{"compound": "Zr4Se3S", "space_group": "Pm-3m", "method": "WC", "remark": "doubtful", "density of states within about 0.2 eV of the Fermi level [states/eV per atom]": 0.807}